amorphous SiO₂ bearing 4.1 OH per nm², with adsorbed SO₂, coverage 0.69 × 10¹⁴ cm⁻², molecular state by HSE06-D3//r2SCAN+rVV10 (remark: the same calculation in r2SCAN+rVV10 missed its lab check; one small patch, and a learned potential made the glass; the surface is metastable, as it has a lower form; at best metastable, as a reacted form is lower in r2SCAN+rVV10) => E_ads (negative for stable adsorption) -0.65 eV
HCl on bare beta-Ga₂O₃(010), coverage 0.73 × 10¹⁴ cm⁻², molecular state by HSE06-D3//r2SCAN+rVV10 (remark: not checked against measurements; the surface is metastable, as it has a lower form; at best metastable, as a reacted form is lower in r2SCAN+rVV10) => E_ads (negative for stable adsorption) -0.33 eV
HF on hydroxylated α-Al₂O₃(0001) with 15.3 bridging OH per nm², coverage 0.73 × 10¹⁴ cm⁻², molecular state by ωB97M-V//r2SCAN+rVV10 (remark: not checked against measurements) => E_ads (negative for stable adsorption) -0.84 eV
CF2 adsorbed on chlorinated monoclinic HfO2(-111), with 2.3 terminal Cl and 6.9 bridging Cl per nm², coverage 0.76 per nm², intact by rev-vdW-DF2//r2SCAN+rVV10 (remark: not checked against measurements; at best metastable, as a reacted form is lower in r2SCAN+rVV10) => E_ads (negative for stable adsorption) -0.33 eV
BCl3 adsorbed on β-Si3N4(0001) with 6.0 NH2 and 6.0 NH per nm², coverage 0.67 per nm², intact by r2SCAN+rVV10 (remark: not checked against measurements) => E_ads (negative for stable adsorption) -1.67 eV
CF₂/Si(110):H, with each top-layer Si bonded to a single H, coverage 0.80 × 10¹⁴ cm⁻², molecular state by RPBE-D3//r2SCAN+rVV10 (remark: not checked against measurements; at best metastable, as a reacted form is lower in r2SCAN+rVV10; a bond of the surface opens) => E_ads (negative for stable adsorption) -0.18 eV
SiH3(NMe2) adsorbed on Si0.5Ge0.5(100)-(2×1), with one H on each dimer atom, coverage 0.82 × 10¹⁴ cm⁻², molecular state by r2SCAN+rVV10 (remark: not checked against measurements; one random arrangement of the alloy) => E_ads (negative for stable adsorption) -0.36 eV
adsorbed MoCl₅ on Mo(321) by optB88-vdW//rev-vdW-DF2 (remark: the same calculation in rev-vdW-DF2 missed its lab check; some starts fell apart, so it may be short-lived) => adsorption energy (negative values indicate binding) -6.90 eV, E_form (ref. Mo(s), HCl(g), H₂(g)) -7.92 eV